Calculated properties

[optB88-vdW//rev-vdW-DF2] *CH3C(O)CHC(CH2)O → *CH2C(O)CHC(CH2)O + *H over Ru(10-15) (remark: not checked against measurements): reaction energy with each species adsorbed separately = -0.61 eV
[optB88-vdW//rev-vdW-DF2] reaction Mo(C6H6)* → Mo(cyclo[CCHCHCHCHCH])* + H* on Mo(321) (remark: this method puts whole depositions too far uphill): reaction energy with each species adsorbed separately = -0.38 eV